First-principles data

Compound & Space group & Theory & Result \\
\hline
ordered ZnSe$_{0.5}$Te$_{0.5}$ & Cm & PET-OMat-S (machine-learned potential) & shear modulus (VRH average) 22.53 GPa; aggregate Young's modulus Y (VRH) 58.24 GPa; largest normal-mode wavenumber at the simulation cell's Brillouin-zone center 199.8 cm⁻¹; polycrystalline Poisson's ratio ν (Hill average) 0.293; longitudinal acoustic velocity (polycrystalline average) 3.820 km s⁻¹; speed of sound (shear waves, polycrystal) 2.068 km s⁻¹ \\
Pb2BiNbO6 & C2/m & MACE-MPA-0 (machine-learned potential) & shear modulus (VRH average) 36.76 GPa; aggregate Young's modulus Y (VRH) 99.72 GPa; polycrystalline Poisson's ratio ν (Hill average) 0.356; longitudinal acoustic velocity (polycrystalline average) 4.360 km s⁻¹; speed of sound (shear waves, polycrystal) 2.059 km s⁻¹; elastic Debye temperature θ$_{D}$ 276.3 K \\